TaCo [P2_1/m] was studied in vdW-DF2, where its density of states within about 0.4 eV of the Fermi level equals 0.712 states/eV per atom.